Calculated properties

- zinc selenide (ZnSe) in R3m, no. 160, (112̄0)-oriented surface, 9.9-Å-thick slab: Stillinger-Weber (force field) surface energy σ 0.95 J m⁻²; vs lab value: ZnSe (F-43m): surface energy 0.6 J/m² ((110) face, fracture energy, fracture experiments)